Simulation summary

| compound | space group | case | theory | remark | result |
|---|---|---|---|---|---|
| hydrogen-terminated germanium (111) with one Ge-H bond per top-layer atom | - | etch step (*Ge)2Ge(OH)2 + H2O(g) → (*Ge)Ge(OH)3 + *GeH (H2O breaking the Ge-Ge back bond; once the site has reacted with 1 H2O), 1.25 nm² surface cell | rev-vdW-DF2//r²SCAN+rVV10 | r2SCAN+rVV10 missed its lab check on barriers | forward barrier from the adsorbed state 1.54 eV; transition state energy E_TS referenced to the free reactants 1.07 eV; reverse activation energy 0.77 eV |
| F-43m ZnTe host with chlorine incorporated at 1.56% of the tellurium lattice positions (2.8×10²⁰ cm⁻³) | - | neutral dopants in a periodic supercell, lattice constants fixed at the undoped r2SCAN+rVV10 values, without SOC | TASK on r²SCAN geometries | not checked against measurements; the Fermi level is uncertain; the sampled k-points may miss some valleys | Fermi level relative to the conduction band minimum 0.587 eV |
| surface reaction CH3CH(CH3)OH_ads → CH3CH(CH3)O_ads + H_ads on Ru(0001) with 2.9 × 10¹⁴ cm⁻² of preadsorbed CH2CHCH2 | - | surface cell area 1.02 nm² | harmonic transition-state theory on optB88-vdW//rev-vdW-DF2 | the same calculation in rev-vdW-DF2 missed its lab check on clean surfaces' barriers; any barrier to entering the layer is left out; may be too fast, as any rise to the separated fragments isn't counted | log10(s_r) at 300 °C, with s_r the reactive sticking coefficient without blocking by the layer -0.3 |
| theta-Al2O3 | - | hafnium atom occupying an aluminum lattice site, Al site with 6 O ligands, mean bond length 1.93 Å, net spin moment 1 μB when the charge is 0 and 0 μB when it is -1 | HSE06 + one-dimensional multiphonon theory | such values missed their lab check badly, and real capture can be far faster | direct nonradiative multiphonon electron capture cross section at room temperature, initial charge state 0 1.6e-15 cm²; direct nonradiative multiphonon electron capture cross section at T = 150 K, initial charge state 0 5.7e-16 cm²; direct nonradiative multiphonon electron capture cross section at T = 450 K, initial charge state 0 3.2e-15 cm²; direct multiphonon electron capture coefficient at room temperature for the defect in charge state 0 3.1e-08 cm³/s; E_σ for electron capture near 300 K, initial charge state q = 0 0.04 eV |
| amorphous In-Ga oxide (In:Ga = 3:1) | - | O atom (bonded to 3 In; 3.57 Å from the defect) at interstitial H (charge -1; as H on metal; nearest metals In at 1.8 Å, In at 2.3 Å, Ga at 2.4 Å, Ga at 2.6 Å and Ga at 2.9 Å) | LAK on r²SCAN geometries | such values missed their lab check; a learned potential made the glass; it may ionize in a larger cell; usually not the lowest form at this charge | ¹⁷O QCC (C_Q) 4.55 MHz |
| monoclinic HfO2 | P2_1/c | tungsten atom occupying a hafnium lattice site next to a scandium atom occupying a hafnium lattice site, charge 0, spin 1/2, about C1 symmetry, nucleus: W with 7 O at 1.90 to 2.22 Å, part of the defect and with the most spin | DD-PBE0 on HSE06 geometries | - | ∫(ρ↑ − ρ↓) dV over the atom's Voronoi cell 0.756 electrons |
| gaseous Co(CO)(NO)(PMe3) | - | name: carbonyl(nitrosyl)(trimethylphosphine)cobalt | G0W0@ωB97X-D3(BJ)//ωB97X-D3(BJ) | not checked against measurements; spin-contaminated | binding energy of occupied level 31 counted down from the HOMO, degenerate levels counted once 18.4 eV; binding energy of occupied level 32 counted down from the HOMO, degenerate levels counted once 18.5 eV; binding energy of occupied level 33 counted down from the HOMO, degenerate levels counted once 18.6 eV; binding energy of occupied level 34 counted down from the HOMO, degenerate levels counted once 19.6 eV; binding energy of occupied level 35 counted down from the HOMO, degenerate levels counted once 21.3 eV; binding energy of occupied level 36 counted down from the HOMO, degenerate levels counted once 23.1 eV |
| α-Si3N4 | - | rhenium atom occupying a silicon lattice site, Wyckoff position 6c, coordinated by 4 N at an average distance of 1.74 Å | DFT-r2SCAN | - | nearest-neighbour Re–N distance, charge state -4 1.81 Å; rhenium displacement from the lattice site in the -4 charge state 1.01 Å |
| cubic diamond (C) | - | substitutional magnesium impurity next to a substitutional boron impurity, charge +1, spin 1, about C3v symmetry, nucleus: C with 4 C at 1.50 to 1.56 Å, 1.5 Å from the atom with the most spin, mean of 6 alike | PBEsol on HSE06 geometries | - | isotropic ¹³C hyperfine coupling constant -3.99 MHz; dipolar part of the ¹³C hyperfine interaction, (A∥ − A_iso)/2 1.49 MHz; ∫(ρ↑ − ρ↓) dV over the atom's Voronoi cell 0.018 electrons |
| silicon vacancy near the interface of HfO2/SiO2 on the (001) surface of Si | - | SiO2/Si(001) interface 1 at the upper face of the Si, 4.4 Å deep in Si, site with Si coordination number 4 | DFT-HSE06 | one site in one model; the defect moves or rebonds away from this site | net spin moment, q = -2 0.00 Bohr magnetons; smallest Si-Si interatomic distance across the vacant site (charge state -2) 2.43 Å |
| Si0.5Ge0.5(100) with every Si–Ge dimer saturated by OH (on Si) and H (on Ge), adjacent dimers in a row oppositely oriented | - | surface O atom (bonded to H, and to Al of the adsorbate; accepting an H bond from O; 0.9 Å above the adsorbate-free surface's top heavy atom) beside reacted AlEt3 (split into C4H11AlO (with OH from the slab, with no bond to the surface) and C2H5 (on Si)), adsorbate coverage of 0.82 per nm² | r²SCAN ΔSCF on r²SCAN+rVV10 geometries | its lab check passed, but had no case like this; one random arrangement of the alloy; other products may be lower | O 1s binding energy (referenced to the vacuum level of the adsorbate-free surface, calibrated to one measured line) 536.39 eV |
| the aqueous cleavage of the Si-Si bond of SiF3-SiH(SiH3)2 (a cluster model of silicon) by F⁻ | - | 3 further explicit waters, etchant at 1 mol/L, associative path | r²SCAN-D4/SMD//B3LYP-D4 | this method missed its lab check; no saddle was found, so a constrained structure stands in for it | relative Gibbs energy of TS1 (Si-F formation, 25 °C, separated reactants taken as zero) 28.2 kJ/mol |
| amorphous HfO2 on an amorphous InGaZnO4 substrate | - | O atom (bonded to 1 Ga at 1.85 Å, 1 Zn at 1.96 Å and 1 In at 2.15 Å; 2.6 Å from the defect's centre; 5.2 Å into the amorphous InGaZnO4 from the interface) at an O vacancy (charge 0; 6.3 Å into the amorphous InGaZnO4 from the interface) in a stack | PBEsol ΔSCF on HSE06 geometries | atoms' shifts narrowly missed their lab check; one small model of the interface; includes a wider rearrangement of the stack | O 1s core-level shift (CLS) referenced to the same atom in the defect-free cell -0.16 eV; O 1s chemical shift due to initial-state effects, relative to the same atom in the defect-free system -0.01 eV; final-state (screening) contribution to the O 1s binding energy shift relative to the same atom in the defect-free structure -0.15 eV |
| indium zinc oxide (amorphous, 1 In per 2 Zn) | - | In atom (with a share of the trapped electrons; neighbours O at 2.11, 2.25 and 2.30 Å; nearest metal Zn at 2.88 Å; 2.44 Å from the defect) at interstitial H (charge -1; as a hydroxyl; nearest metals Zn at 2.3 Å, In at 2.4 Å, Zn at 2.5 Å, Zn at 2.6 Å and In at 3.1 Å) | HSE06 ΔSCF on r²SCAN geometries | not checked against measurements; a learned potential made the glass; it may ionize in a larger cell; metals trap two of the electrons, and in HSE06 such forms are almost never as stable as charge +1; includes a lasting rearrangement of the glass; without the cell's charged background, about 0.2 eV higher per unit of positive charge | In 3d binding energy relative to the average for indium in the defect-free film -0.59 eV |
| atomic O adsorbed on Si-terminated tetragonal WSi2(112) precovered with 12.9 O per nm² | - | 1.24 nm² cell | optB88-vdW//rev-vdW-DF2 | the same calculation in rev-vdW-DF2 missed its lab check on clean surfaces; the surface itself rearranges; the layer rearranges into a higher form than its reference, and a lower one may exist; may include a further rebuilding of the surface | formation energy referenced to gas-phase H2O and H2 -1.20 eV; ΔΔE_ads vs. clean surface (positive = weaker binding) -0.13 eV |
| hydroxylated α-cristobalite SiO2(101) (single silanols, 4.9 OH/nm²) | - | band of the O-H stretch of weakly hydrogen-bonded OH bonded to Si (4 modes per cell) at the reacting site before the step O-MoOCl3* + NH3 → O-MoOCl2(NH2)* + HCl (earlier: MoOCl4 binds at O-H and loses Cl as HCl), cell area 1.6 nm² | rev-vdW-DF2 | not checked against measurements | integrated IR absorption intensity per cell, polarised along the surface normal 110 km/mol |
| gallium zinc oxide (amorphous, 2 Ga per 1 Zn) | - | O atom (bonded to 1 Ga and 3 Zn at 1.93 to 2.02 Å), defect-free quenched configuration #3 | r²SCAN with semicore states | such values missed their lab check; a learned potential made the glass | ¹⁷O QCC (C_Q) -2.68 MHz |
| Si | Fd-3m | Au on an interstitial site at the 90° Lomer dislocation, Burgers vector 1/2⟨110⟩, line along ⟨110⟩, glide plane (001), core structure: 5/7 ring, one defect per 15.4 Å of line | dielectric-dependent r²SCAN hybrid on r²SCAN geometries | the same calculation in r2SCAN missed its lab check; the crystal between the cell's cores is strongly sheared | defect–dislocation binding energy at midgap E_F, q = 0 at the core and q = +1 in the bulk, positive for attraction 1.91 eV |
| 3C-SiC | F-43m | iron atom occupying a silicon lattice site, 3C polytype, charge +1, spin 1/2, about D2d symmetry, nucleus: Si with 4 C at 1.88 to 1.91 Å, 3.1 Å from the atom with the most spin, mean of 8 alike | PBEsol on HSE06 geometries | the ground state is unsure; may be spin-contaminated; not a gapped ground state in this method; the isotropic part lacks core polarization | ²⁹Si a_iso -8.34 MHz; anisotropic HF interaction constant b for ²⁹Si (defined by A∥ = a + 2b) -1.35 MHz |
| Ru substituting for Al at the coincidence interface of Al3Sc(111) with Ru(0001) | - | most stable site, one solute atom per 0.87 nm², matched at 3:13 surface cells, rotated by 16.1°, Ru strained by 2.7% and 2.7% | DFT-r2SCAN | an idealized interface, with no sites tried inside the Ru | shortest Ru–Al interatomic distance involving the solute 2.71 Å; shortest Ru–Sc interatomic distance involving the solute 2.79 Å; Bader charge of the Ru solute -2.35 e; atomic volume of the Ru solute (Voronoi) 16.0 Å³ |
| a single Mn adatom on Ta(110) under 3% of biaxial compression | - | - | r²SCAN+rVV10 | - | nearest Ta neighbor distance in the transition-state geometry of the most favorable hop 2.66 Å; transition-state height above the clean surface's topmost atom, for the lowest-barrier hop 2.17 Å; net atomic charge from Bader analysis at the saddle of the easiest hop 0.12 e; absolute Hirshfeld spin moment of the adatom at the saddle point of the easiest hop 4.49 Bohr magnetons |
| H2(ads) → 2 H(ads) on Al/Ir-terminated IrAl(110), Cl precoverage 8.8 nm⁻² | - | surface cell area 1.02 nm² | optB88-vdW//rev-vdW-DF2 | not checked against measurements; the surface itself rearranges | reaction energy for separately adsorbed reactants and products -0.15 eV |
| the gas-phase ligand exchange RhCl3 + SiH2I2 → RhCl2I + SiH2ClI | - | - | ωB97X-D3(BJ) | a ground state's spin is unsure | activation entropy at 298 K and 1 bar relative to the separated reactants on the singlet surface -194.8 J/(mol K); ΔZPVE from the separated reactants to the singlet TS 3.4 kJ/mol |
| glassy Ta3N5 | - | reaction Ta-N + NH3 → Ta-NH2 + H-N of one molecule with one Ta-N bond, before reaction, with the molecule by one 1.97 Å bond chosen for a low TS, which joins the attacked Ta (5 N neighbours) and the leaving N (3 Ta neighbours, at 100° and 135° to the bond) | r²SCAN+rVV10 | a learned potential made the glass; other bonds change too | internuclear distance r between the attacked tantalum and the leaving nitrogen 1.99 Å; Ta(attacked)–N(molecule) distance 3.10 Å; internuclear distance r from the transferred H to the N of the attacking molecule 1.03 Å; d(N_leaving–H_transferred) 1.84 Å |